Computed values

At the RPBE + Boltzmann transport level, Pd2In (Pnma) (remark: the same calculation in r2SCAN missed its lab check) shows a ρa(673 K), phonon-limited of 63.9 μΩ-cm, an electron-phonon resistivity at 673 K along [010] of 26.4 μΩ-cm, an electrical resistivity due to phonon scattering at 673 K, current along c of 19.0 μΩ-cm and a ρph,avg at 673 K (average over directions) of 28.3 μΩ-cm.